the reaction MoF* + H* → Mo* + HF* on Mo(111); harmonic transition-state theory on RPBE//rev-vdW-DF2 (remark: the saddle is only one stage's, and another may be higher; DFT didn't follow the whole path); common logarithm of the rate constant of the forward reaction in s⁻¹ per site, at 200 °C and unit coverages: -7.2; common logarithm of the rate constant of the forward reaction in s⁻¹ per site, at 300 °C and unit coverages: -3.5; common logarithm of the rate constant of the forward reaction in s⁻¹ per site, at 400 °C and unit coverages: -1.0; common logarithm of the rate constant of the back reaction in s⁻¹ per site, at 300 °C and unit coverages: 11.4
reaction RuCp2* + O* → Ru(cyclo[CCHCHCHCH])(Cp)* + OH* on Ru(10-11); harmonic transition-state theory on r²SCAN+rVV10//rev-vdW-DF2 (remark: the same calculation in rev-vdW-DF2 missed its lab check on barriers); common logarithm of the rate constant of the forward reaction in s⁻¹ per site, at 200 °C and unit coverages: 2.7; common logarithm of the rate constant of the forward reaction in s⁻¹ per site, at 300 °C and unit coverages: 4.5; common logarithm of the rate constant of the forward reaction in s⁻¹ per site, at 400 °C and unit coverages: 5.7; common logarithm of the rate constant of the back reaction in s⁻¹ per site, at 300 °C and unit coverages: -18.2